r2SCAN on HSE06 geometries predicts that Hg replacing Si (HgSi) in zinc-blende Si0.5Ge0.5 (an ordered alloy, charge -1, spin 1/2, about Cs symmetry, nucleus: Si with 4 Ge at 2.40 Å, 5.97 Å from the atom with the most spin, mean of 2 alike) (remark: sensitive to the k-mesh) has a site spin magnetisation (Voronoi-cell integration) of 0.016 electrons. DFT-HSE06 gives C_Si–H near the SiO2-on-Si(001) interface, model 3 (3.6 Å into the Si from interface 1) (remark: one site in one model; not checked against measurements) a passivation energy relative to H2 molecules (negative if exothermic) with the Fermi level at Si midgap of 0.16 eV.